DFT results

formula  space group  system  functional  remark  result
corundum (aluminum(III) oxide)  -  yttrium–vacancy defect pair (YAl–VO), most stable geometry for each charge state  HSE  the supercell may bias an open shell's anisotropy; not checked against measurements  thermodynamic transition level ε(+2/+1) relative to the valence band maximum at a hydrostatic volumetric strain of -1.5% 3.301 eV; thermodynamic transition level ε(+2/+1) relative to the valence band maximum at a hydrostatic volumetric strain of +1.5% 3.436 eV; thermodynamic transition level ε(+2/+1) relative to the valence band maximum under -2% biaxial strain in the (001) plane 3.582 eV; thermodynamic transition level ε(+2/+1) relative to the valence band maximum under +2% biaxial strain in the (001) plane 3.078 eV; Fermi level above E$_V$ at which the stable charge state changes between +2 and +1, for the lowest-energy defect orientation at -1% strain under uniaxial stress along [100] 3.399 eV; Fermi level above E$_V$ at which the stable charge state changes between +2 and +1, for the lowest-energy defect orientation at +1% strain under uniaxial stress along [100] 3.319 eV
amorphous In-Ga-Zn-O (In:Ga:Zn = 2:3:1)  -  O atom (bonded to 3 Ga; 2.52 Å from the defect) at interstitial H (charge -1; as H on metal; nearest metals In at 1.8 Å, Ga at 1.9 Å, In at 2.5 Å, Zn at 2.6 Å and In at 3.2 Å)  r²SCAN  such values missed their lab check; a learned potential made the glass; usually not the lowest form at this charge  oxygen-17 quadrupolar coupling C_Q 4.56 MHz; asymmetry parameter of the nuclear quadrupole interaction 0.76
reaction Ni(Me-amd)2* → Ni(CH3NC(CH3)NCH2)(Me-amd)* + H* on Ni/Si-terminated NiSi(111) precovered with 2.6 Si per nm²  -  1.54 nm² cell, Me-amd: N,N'-dimethylacetamidinate  harmonic transition-state theory on rev-vdW-DF2  this method missed its lab check on clean surfaces' barriers; the saddle has no imaginary mode on a rigid slab; DFT didn't follow the whole path; may be too fast, as any rise to the separated fragments isn't counted  log10 of the reactive sticking probability at 300 °C 0.0
zinc-blende AlAs  F-43m  Be on Al's site, in its lowest form at each charge  HSE  not checked against measurements  diagonal component of the isotropic elastic dipole tensor, P$_{11}$ = P$_{22}$ = P$_{33}$ (charge state -1, E$_F$ at VBM, positive for lattice expansion) -5.3 eV